Calculated properties

skutterudite cobalt triarsenide was studied in RPBE, where its elastic constant C33 equals 228 GPa, its elastic constant C44 equals 74.1 GPa and its elastic constant C66 equals 74.1 GPa.